Q: What does DD-r2SCAN give for Zr on Hf's site next to a vacancy of O in monoclinic HfO2 (P21/c) (on the O site with 4 Hf neighbours at a mean 2.20 Å, net spin 1 μB at charge +1 and 0 μB at charge 0, in a metastable form at charge +1) (remark: the host also self-traps holes; such values missed their lab check)?
A: The vertical emission energy for radiative hole capture at charge state 0 is 3.16 eV and the vertical absorption energy for exciting a valence band electron to the defect at charge +1 is 5.15 eV.